First-principles data

[r2SCAN + one-dimensional multiphonon theory with HSE06 coupling] beta-Si3N4, H–O complex (H_i–O_N), on the N site with 3 Si neighbours at a mean 1.73 Å, net spin 0 μB at charge +2 and 1 μB at charge +1 (remark: one charge is never the lowest (negative U); the pair isn't bound at some charges; the carrier changes its orbital on the way; such values missed their lab check badly, and real capture can be far faster): direct multiphonon hole capture cross-section at room temperature, charge state +1 = 2e-24 cm²
[HISS + one-dimensional multiphonon theory with HSE06 coupling] monoclinic Ga2O3, vacancy–Hf complex (V_Ga–Hf_Ga), on the Ga site with 4 O neighbours at a mean 1.84 Å and the Ga site with 4 O neighbours at a mean 1.84 Å, net spin 1 μB at charge -1 and 0 μB at charge -2, in a metastable form at charge -2 (remark: it has rearranged away from the named sites; one charge is never the lowest (negative U); the host also self-traps holes; from an extrapolated curve; other routes probably dominate; such values missed their lab check badly, and real capture can be far faster): direct multiphonon hole capture cross-section at room temperature, charge state -2 = 2e-17 cm²